First-principles data

crystal; space group; case; functional; remark; result
rhombohedral Ga7NP6; R3m, No. 160; -; MACE-MPA-0 (machine-learned potential); -; "G_VRH 37.81 GPa; Young's modulus (Voigt–Reuss–Hill average) 97.93 GPa; elastic tensor component C11 129.9 GPa; elastic tensor component C12 58.29 GPa; elastic tensor component C13 46.40 GPa; elastic tensor component C33 155.1 GPa"
orthorhombic TiSnAg2Te4; Fmm2, No. 42; -; PET-OMat-S (machine-learned potential); -; "G_VRH 4.53 GPa; Young's modulus (Voigt–Reuss–Hill average) 12.92 GPa; Hill-averaged Poisson ratio 0.426; aggregate compressional wave velocity VP 2.567 km s⁻¹; transverse sound velocity vt of the polycrystalline aggregate 0.920 km s⁻¹; Debye temperature ΘD from the average sound velocity 95.46 K"
IrSb; P63mc; -; PET-MAD-S 1.6 (machine-learned potential); -; "G_VRH 4.54 GPa; Young's modulus (Voigt–Reuss–Hill average) 13.39 GPa; ΔE relative to P63/mmc 442.5 meV per atom; Hill-averaged Poisson ratio 0.475; aggregate compressional wave velocity VP 3.058 km s⁻¹; transverse sound velocity vt of the polycrystalline aggregate 0.662 km s⁻¹"
monoclinic Al6Nb; C2/m, No. 12; -; PET-OMAD-S (machine-learned potential); -; "G_VRH 45.25 GPa; Young's modulus (Voigt–Reuss–Hill average) 116.9 GPa; Hill-averaged Poisson ratio 0.292; aggregate compressional wave velocity VP 6.463 km s⁻¹; transverse sound velocity vt of the polycrystalline aggregate 3.502 km s⁻¹; Debye temperature ΘD from the average sound velocity 458.1 K"
monoclinic AlRu3Co4; Cm, No. 8; -; MACE-MPA-0 (machine-learned potential); -; "G_VRH 75.10 GPa; Young's modulus (Voigt–Reuss–Hill average) 202.5 GPa; Hill-averaged Poisson ratio 0.348; aggregate compressional wave velocity VP 5.830 km s⁻¹; transverse sound velocity vt of the polycrystalline aggregate 2.812 km s⁻¹; Debye temperature ΘD from the average sound velocity 406.9 K"
cubic Bi2Ru; Fm-3m, No. 225; -; PET-OMat-S (machine-learned potential); -; "G_VRH 25.09 GPa; Young's modulus (Voigt–Reuss–Hill average) 68.51 GPa; ΔE relative to C2/m 112.4 meV per atom; Hill-averaged Poisson ratio 0.365; aggregate compressional wave velocity VP 3.204 km s⁻¹; transverse sound velocity vt of the polycrystalline aggregate 1.477 km s⁻¹"
cubic GaNb15; Pm-3m, No. 221; -; MACE-MPA-0 (machine-learned potential); -; "G_VRH 18.58 GPa; Young's modulus (Voigt–Reuss–Hill average) 53.77 GPa; elastic tensor component C11 241.8 GPa; elastic tensor component C12 133.5 GPa; elastic tensor component C44 7.28 GPa; Hill-averaged Poisson ratio 0.447"
trigonal MoTaN2; P-3m1, No. 164; -; MACE-MPA-0 (machine-learned potential); -; "G_VRH 174.1 GPa; Young's modulus (Voigt–Reuss–Hill average) 454.4 GPa; elastic tensor component C11 623.0 GPa; elastic tensor component C12 282.0 GPa; elastic tensor component C13 240.7 GPa; elastic tensor component C33 719.0 GPa"
cubic SnCr3; Pm-3n, No. 223; -; r²SCAN; doubtful; "G_VRH 92.29 GPa; Young's modulus (Voigt–Reuss–Hill average) 242.5 GPa; elastic tensor component C11 345.0 GPa; elastic tensor component C12 153.5 GPa; Hill-averaged Poisson ratio 0.314; aggregate compressional wave velocity VP 6.330 km s⁻¹"
InGa2B3As6; P3m1; -; GGA-PBEsol; -; "G_VRH 43.80 GPa; Young's modulus (Voigt–Reuss–Hill average) 112.4 GPa; elastic tensor component C11 137.6 GPa; elastic tensor component C12 56.16 GPa; elastic tensor component C13 45.55 GPa; elastic tensor component C33 220.6 GPa"
Ti3TaCo4Ge4; Pmm2; -; MACE-MPA-0 (machine-learned potential); -; "G_VRH 48.91 GPa; Young's modulus (Voigt–Reuss–Hill average) 131.9 GPa; Hill-averaged Poisson ratio 0.349; aggregate compressional wave velocity VP 4.988 km s⁻¹; transverse sound velocity vt of the polycrystalline aggregate 2.403 km s⁻¹; Debye temperature ΘD from the average sound velocity 334.5 K"
cubic Ne; Fm-3m, No. 225; -; rVV10; -; "G_VRH 1.53 GPa; Young's modulus (Voigt–Reuss–Hill average) 3.97 GPa; elastic tensor component C11 4.35 GPa; elastic tensor component C12 2.73 GPa; elastic tensor component C44 2.34 GPa"
rock salt GeSe; Fm-3m, No. 225; pressure: 2 GPa; LDA; -; "G_VRH 56.19 GPa; Young's modulus (Voigt–Reuss–Hill average) 136.6 GPa; elastic tensor component C11 224.5 GPa; elastic tensor component C12 7.65 GPa; elastic tensor component C44 35.00 GPa; Hill-averaged Poisson ratio 0.215"
tetragonal NiPt2Co2Fe5; P4mm, No. 99; -; SevenNet-l3i5 (machine-learned potential); -; "G_VRH 47.97 GPa; Young's modulus (Voigt–Reuss–Hill average) 121.7 GPa; elastic tensor component C11 123.1 GPa; elastic tensor component C12 39.37 GPa; elastic tensor component C13 91.60 GPa; elastic tensor component C33 170.8 GPa"
tetragonal RhIr2Cr; P4/mmm, No. 123; -; PET-OMat-S (machine-learned potential); -; "G_VRH 188.4 GPa; Young's modulus (Voigt–Reuss–Hill average) 461.4 GPa; elastic tensor component C11 461.3 GPa; elastic tensor component C12 192.4 GPa; elastic tensor component C13 189.4 GPa; elastic tensor component C33 445.1 GPa"
hexagonal Ga3Co2Hf3; P-62m, No. 189; -; PET-OMat-S (machine-learned potential); -; "G_VRH 68.08 GPa; Young's modulus (Voigt–Reuss–Hill average) 173.9 GPa; elastic tensor component C11 205.9 GPa; elastic tensor component C12 96.94 GPa; elastic tensor component C13 91.83 GPa; elastic tensor component C33 198.2 GPa"
monoclinic Pb11SnCu2Ni6; Pm, No. 6; -; MACE-MPA-0 (machine-learned potential); -; "G_VRH 22.50 GPa; Young's modulus (Voigt–Reuss–Hill average) 59.95 GPa; Hill-averaged Poisson ratio 0.332; aggregate compressional wave velocity VP 2.900 km s⁻¹; transverse sound velocity vt of the polycrystalline aggregate 1.454 km s⁻¹; Debye temperature ΘD from the average sound velocity 172.1 K"
V7Ni; Im-3m; -; MEAM (force field); -; "G_VRH 64.60 GPa; Young's modulus (Voigt–Reuss–Hill average) 172.2 GPa; elastic tensor component C11 235.4 GPa; elastic tensor component C12 140.4 GPa; elastic tensor component C44 79.42 GPa; Hill-averaged Poisson ratio 0.333"
trigonal RhCs2F6; P-3m1, No. 164; -; GGA-PBEsol; -; "G_VRH 9.51 GPa; Young's modulus (Voigt–Reuss–Hill average) 24.86 GPa; elastic tensor component C11 43.19 GPa; elastic tensor component C12 19.18 GPa; elastic tensor component C13 12.89 GPa; elastic tensor component C33 25.84 GPa"
tetragonal Ir5CrV4; P4/mmm, No. 123; -; MACE-MPA-0 (machine-learned potential); -; "G_VRH 123.5 GPa; Young's modulus (Voigt–Reuss–Hill average) 321.6 GPa; elastic tensor component C11 478.7 GPa; elastic tensor component C12 111.8 GPa; elastic tensor component C13 205.9 GPa; elastic tensor component C33 426.1 GPa"
orthorhombic AlTi3Pt3Co; C222, No. 21; -; MACE-MPA-0 (machine-learned potential); -; "G_VRH 47.76 GPa; Young's modulus (Voigt–Reuss–Hill average) 130.9 GPa; Hill-averaged Poisson ratio 0.371; aggregate compressional wave velocity VP 4.532 km s⁻¹; transverse sound velocity vt of the polycrystalline aggregate 2.055 km s⁻¹; Debye temperature ΘD from the average sound velocity 280.0 K"
tetragonal BaSe2S; P-42_1m, No. 113; -; MACE-MPA-0 (machine-learned potential); -; "G_VRH 9.16 GPa; Young's modulus (Voigt–Reuss–Hill average) 24.89 GPa; elastic tensor component C11 34.56 GPa; elastic tensor component C12 30.18 GPa; elastic tensor component C13 21.35 GPa; elastic tensor component C33 49.28 GPa"
hexagonal Ga4SbP3; P6_3mc, No. 186; -; GGA-PBEsol; -; "G_VRH 45.13 GPa; Young's modulus (Voigt–Reuss–Hill average) 112.5 GPa; elastic tensor component C11 138.8 GPa; elastic tensor component C12 46.87 GPa; elastic tensor component C13 31.66 GPa"
tetragonal TiSc2Mg2; I4/mmm, No. 139; -; PET-OMAD-S (machine-learned potential); doubtful: it relaxed to a cell whose proportions differ from the given one's by over 8%; "G_VRH 24.60 GPa; Young's modulus (Voigt–Reuss–Hill average) 63.33 GPa; elastic tensor component C11 98.05 GPa; elastic tensor component C12 7.39 GPa; elastic tensor component C13 41.95 GPa; elastic tensor component C33 68.17 GPa"
trigonal NiCo2O3; P-3m1, No. 164; -; SevenNet-l3i5 (machine-learned potential); "not the ground state; doubtful: it relaxed to a cell whose proportions differ from the given one's by over 8%"; "G_VRH 56.80 GPa; Young's modulus (Voigt–Reuss–Hill average) 149.8 GPa; elastic tensor component C11 223.5 GPa; elastic tensor component C12 102.3 GPa; elastic tensor component C13 93.04 GPa; elastic tensor component C33 216.2 GPa"
monoclinic InYSr2Te4; P2/m, No. 10; -; r²SCAN; -; "G_VRH 21.90 GPa; Young's modulus (Voigt–Reuss–Hill average) 54.63 GPa; Hill-averaged Poisson ratio 0.247; aggregate compressional wave velocity VP 3.540 km s⁻¹; transverse sound velocity vt of the polycrystalline aggregate 2.052 km s⁻¹; Debye temperature ΘD from the average sound velocity 206.3 K"
monoclinic Nb2WGe2Si4; C2/m, No. 12; -; PET-MAD-S 1.6 (machine-learned potential); -; "G_VRH 144.4 GPa; Young's modulus (Voigt–Reuss–Hill average) 333.1 GPa; Hill-averaged Poisson ratio 0.153; aggregate compressional wave velocity VP 6.688 km s⁻¹; transverse sound velocity vt of the polycrystalline aggregate 4.280 km s⁻¹; Debye temperature ΘD from the average sound velocity 571.8 K"
tetragonal Cs2SCl4Br2; I4/mmm, No. 139; -; PET-OMat-S (machine-learned potential); -; "G_VRH 6.57 GPa; Young's modulus (Voigt–Reuss–Hill average) 16.45 GPa; elastic tensor component C11 18.27 GPa; elastic tensor component C12 7.70 GPa; elastic tensor component C13 7.92 GPa; elastic tensor component C33 16.06 GPa"
trigonal RhBaO6I; P312, No. 149; -; GGA-PBEsol; -; "G_VRH 38.41 GPa; Young's modulus (Voigt–Reuss–Hill average) 101.6 GPa; elastic tensor component C11 186.2 GPa; elastic tensor component C12 100.5 GPa; elastic tensor component C13 55.36 GPa; elastic tensor component C33 113.2 GPa"
tetragonal Al4Ir5Mn; P4/mmm, No. 123; -; MACE-MPA-0 (machine-learned potential); -; "G_VRH 110.2 GPa; Young's modulus (Voigt–Reuss–Hill average) 289.5 GPa; elastic tensor component C11 376.1 GPa; elastic tensor component C12 188.4 GPa; elastic tensor component C13 211.8 GPa; elastic tensor component C33 345.4 GPa"
cubic NbHfBaNaO6; F-43m, No. 216; -; SevenNet-0 (machine-learned potential); -; "G_VRH 80.72 GPa; Young's modulus (Voigt–Reuss–Hill average) 208.8 GPa; elastic tensor component C11 330.5 GPa; elastic tensor component C12 86.91 GPa; elastic tensor component C44 60.94 GPa; Hill-averaged Poisson ratio 0.293"
Ga3Al3As2Sb4; P3m1; -; PET-OMat-S+D3(BJ) (machine-learned potential); -; "G_VRH 29.50 GPa; Young's modulus (Voigt–Reuss–Hill average) 75.15 GPa; elastic tensor component C11 96.90 GPa; elastic tensor component C12 39.32 GPa; elastic tensor component C13 26.28 GPa; elastic tensor component C33 121.1 GPa"